Simulation summary

rev-vdW-DF2//r2SCAN+rVV10 gives the reaction Cd(CO)2* + 2 F* → Cd vacancy + CdF2(CO)2(g) at a top Cd atom (originally bonded to 7 F) on CdF<sub>2</sub>(111) (1.50 nm² supercell) (remark: not checked against measurements; a state may be metastable) an energy to desorb the etch product of 2.04 eV.
RPBE//r2SCAN+rVV10 predicts that the reaction Sn(tfac)4* → Sn vacancy + Sn(tfac)4(g) (tfac = trifluoroacetylacetonate) at a top Sn atom (originally bonded to 6 F) on SnF4(001) (1.65 nm² cell) (remark: not checked against measurements; a state is an ion pair, not a neutral adsorbed molecule; a state may be metastable) has an energy to desorb the etch product of 0.20 eV.
rev-vdW-DF2//r2SCAN+rVV10 predicts that the reaction Al(TMEDA)* + 3 F* → Al vacancy + AlF3(TMEDA)(g) (TMEDA = tetramethylethylenediamine) at a top Al atom (originally bonded to 5 F) on AlF<sub>3</sub> (amorphous) (1.39 nm² supercell) (remark: not checked against measurements; a state may be metastable; one site of one small amorphous model) has an energy to desorb the etch product of 3.58 eV.
rev-vdW-DF2//r2SCAN+rVV10 gives the reaction W(CO)3* → W(CO)3(g) at the added W atom (originally bonded to 4 W) on adatom-bearing W(110) (1.77 nm² supercell) (remark: not checked against measurements; a state may be metastable) an energy to desorb the etch product of 7.12 eV.
HSE06-D3(BJ)//r2SCAN+rVV10 predicts that the reaction CrCl2* + F* → Cr vacancy + CrFCl2(g) at a top Cr atom (originally bonded to 5 F) on CrF<sub>3</sub>(01-12) surface at its five-coordinated site (1.27 nm² supercell) (remark: not checked against measurements; a state may be metastable; includes a rearrangement of the surface) has an energy to desorb the etch product of 5.42 eV.
ωB97M-V//r2SCAN+rVV10 gives the reaction Sc(NH3)2* + 3 F* → Sc vacancy + ScF3(NH3)2(g) at a top Sc atom (originally bonded to 6 F) on ScF3(100) at its sixfold site (1.62 nm² cell) (remark: not checked against measurements; a state may be metastable; includes a rearrangement of the surface; the vacancy's form may be peculiar to r2SCAN+rVV10) an energy to desorb the etch product of 3.93 eV.
rev-vdW-DF2//r2SCAN+rVV10 gives the reaction Co(acac)2* → Co vacancy + Co(acac)2(g) at a top Co atom (originally bonded to 5 F) on CoF<sub>2</sub>(110) (1.25 nm² supercell) (remark: not checked against measurements; another spin state is close in energy; crowded by its periodic images; its electronic state is in doubt) an energy to desorb the etch product of 2.02 eV.
RPBE//r2SCAN+rVV10 predicts that the reaction Cu(CNCH3)2* + 2 Cl* → Cu vacancy + CuCl2(CNCH3)2(g) at a top Cu atom (originally bonded to 4 Cl) on CuCl2(001) (1.67 nm² cell) (remark: not checked against measurements; a lower magnetic state may exist; a state may be metastable; another spin state is close in energy; its electronic state is in doubt) has an energy to desorb the etch product of -0.04 eV.
r2SCAN+rVV10 gives the reaction Mn(NMe3)* + 2 Cl* → Mn vacancy + MnCl2(NMe3)(g) at a top Mn atom (originally bonded to 5 Cl) on MnCl<sub>2</sub>(10-14) (1.58 nm² supercell) (remark: not checked against measurements) an energy to desorb the etch product of 2.75 eV.
HSE06-D3(BJ)//r2SCAN+rVV10 gives the reaction Zr(OCH3)3* + F* → Zr vacancy + ZrF(OCH3)3(g) at a top Zr atom (originally bonded to 6 F) on ZrF<sub>4</sub> (amorphous) (1.39 nm² supercell) (remark: not checked against measurements; a state may be metastable; one site of one small amorphous model) an energy to desorb the etch product of 3.54 eV.
RPBE//r2SCAN+rVV10 predicts that the reaction Ga(C2H5)* + 2 F* → Ga vacancy + GaF2(C2H5)(g) at a top Ga atom (originally bonded to 5 F) on GaF<sub>3</sub> (amorphous) (1.39 nm² supercell) (remark: not checked against measurements; one site of one small amorphous model) has an energy to desorb the etch product of 1.85 eV.
HSE06-D3(BJ)//r2SCAN+rVV10 gives the reaction Cu(N2H4)2* + Cl* → Cu vacancy + CuCl(N2H4)2(g) at a top Cu atom (originally bonded to 3 Cl) on CuCl(110) (1.60 nm² cell) (remark: not checked against measurements; the whole slab distorted, so it may not be the real surface) an energy to desorb the etch product of 2.54 eV.
RPBE//r2SCAN+rVV10 predicts that the reaction GaCl3(N2H4)* + 3 H* (on O) → Ga vacancy holding 3 H + GaCl3(N2H4)(g) at a top Ga atom (originally bonded to 3 O) on bare (010) face of beta-phase Ga<sub>2</sub>O<sub>3</sub> (1.37 nm² supercell) (remark: not checked against measurements; a state may be metastable; the surface is metastable, as it has a lower form) has an energy to desorb the etch product of 1.40 eV.
r2SCAN+rVV10 predicts that the reaction Mg(CH3COO)* + Cl* → Mg vacancy + MgCl(CH3COO)(g) at a top Mg atom (originally bonded to 5 Cl) on MgCl2(10-14) (1.56 nm² cell) (remark: not checked against measurements) has an energy to desorb the etch product of 3.36 eV.
rev-vdW-DF2//r2SCAN+rVV10 gives the reaction NiCl2(N2H4)* → NiCl2(N2H4)(g) at the added Ni atom (originally bonded to 3 Ni) on adatom-bearing Ni(111) (1.30 nm² supercell) (remark: not checked against measurements; a state may be metastable) an energy to desorb the etch product of 3.12 eV.
rev-vdW-DF2//r2SCAN+rVV10 predicts that the reaction Hf(NMe2)* + 3 F* → HfF3(NMe2)(g) at the added Hf atom (originally bonded to 6 F) on HfF<sub>4</sub>(100) with one added HfF<sub>4</sub> unit (1.52 nm² supercell) (remark: not checked against measurements) has an energy to desorb the etch product of 1.68 eV.